Crystal & Symmetry & Functional & Result \\
\hline
Y8Sn3SbTe4 & R-3m & r2SCAN+rVV10 & states at the Fermi level per eV per atom of its element (Y 4d) 0.28; states at the Fermi level per eV per atom of its element (Sn 5s) 0.001; states at the Fermi level per eV per atom of its element (Sn 5p) 0.11; states at the Fermi level per eV per atom of its element (Sb 5s) 0.001; states at the Fermi level per eV per atom of its element (Sb 5p) 0.051; states at the Fermi level per eV per atom of its element (Te 5s) 0.001 \\
Fe3Co2Ga3 & R3m & DFT (r2SCAN) & formation energy -0.1 eV per atom \\